First-principles data

* two-step thermal ALD of Rh on the Rh(111) substrate (A: Rh(Me-amd)(CO)<sub>2</sub>, B: N<sub>2</sub>H<sub>4</sub>), doses: 10 Pa for 2 s then 100 Pa for 10 s, with 5 s purges, Me-amd: N,N'-dimethylacetamidinate: a mean-field microkinetic model on RPBE//rev-vdW-DF2 (worse than guessing on published processes) (remark: this model missed its lab check; the model has no sink for the precursor's carbon, so any that stays limits growth; unlimited, CVD-like growth from an endless supply of gas) net Rh growth per cycle (100 °C) 0.93 atoms/nm²